the reaction H2* + O* → OH* + H* on Ru(0001) precovered with 11.8 O per nm² (supercell area of 1.02 nm²) was studied in r2SCAN+rVV10//rev-vdW-DF2 (remark: the same calculation in rev-vdW-DF2 missed its lab check on clean surfaces' barriers; it binds differently on the clean surface), where its transition-state energy relative to that on the clean surface, both referenced to the gas phase equals 1.31 eV.
Within RPBE//rev-vdW-DF2, the reaction Rh(acac)3* → Rh(CH3C(O)CHC(CH2)O)(acac)2* + H* on Rh(111) precovered with 1.3 acac per nm² (1.57 nm² cell, acac: acetylacetonate) is found to have a transition-state energy relative to that on the clean surface, both referenced to the gas phase of 1.17 eV.
Within optB88-vdW//rev-vdW-DF2, the decomposition of surface-bound MoO2F2 to surface-bound MoO2F and F on Mo(110) with 23.2 coadsorbed B atoms per nm² (supercell area of 1.12 nm²) (remark: the same calculation in rev-vdW-DF2 missed its lab check on clean surfaces' barriers; it binds differently on the clean surface) is found to have a transition-state energy relative to that on the clean surface, both referenced to the gas phase of 3.45 eV.
the reaction Ir(MeCp)(chd)* → Ir(cyclo[C(CH2)CHCHCHCH])(chd)* + H* on Ir(111) precovered with 5.6 NH per nm² (1.61 nm² cell, chd: 1,3-cyclohexadiene) was studied in rev-vdW-DF2 (remark: this method missed its lab check on clean surfaces' barriers; the layer has a lower arrangement that the search missed; the barrier may be too high, as the path starts above the reactants' lowest state; the search may have missed a lower arrangement of the layer; it binds differently on the clean surface), where its transition-state energy relative to that on the clean surface, both referenced to the gas phase equals 0.83 eV.